crystal, symmetry, functional, result
InGa4Al3P8, R3m, DFT-PBEsol, volume 20.9 Å³/atom
KHI₂, I4/mcm, MACE-MPA-0 (machine-learned potential), formation energy -0.89 eV/atom